- Cs3KAu4 (space group Pm-3m): r2SCAN hole mass (harmonic mean over directions) 0.533 m_e
- ordered Sc0.4In0.4Ga0.2N (space group R3m, #160): HSE06 (remark: doubtful) hole mass (harmonic mean over directions) 0.449 m_e
- MgHg2S3 (space group Cmc21): r2SCAN hole mass (harmonic mean over directions) 0.397 m_e
- BeCa2O3 (space group Imm2): WC (remark: doubtful) hole mass (harmonic mean over directions) 5.127 m_e